SevenNet-l3i5 (machine-learned potential) run on HfGeO4 (hafnium germanate) (#65), neutral V(Ge), relative to the pure elements, supercell of 48 atoms finished: formation enthalpy = 9.40 eV
GGA-PBE run on FeSi (iron monosilicide), film, in (10-10) orientation,, slab thickness of about 7 Å finished: magnetic moment = 0.49 Bohr magnetons per atom
HSE run on Cu3In2O6Sc (#12), (010) slab, 14.8 Å thin film finished: calculated Eg^dir = 1.732 eV
GGA-PBE run on Zn2SSe (P3m1), Cu substituting for Zn (next to 3 S and 1 Se), under +3% of biaxial strain in the (0001) plane, 1 in 18 (remark: doubtful) finished: net spin magnetisation per cell = 0.262 μB, maximum atom-resolved spin moment = 0.114 μB